When GeSiC2 in R3m (+1% uniaxial strain along [0001]) is calculated with LDA, the calculated band gap is 0.3 eV.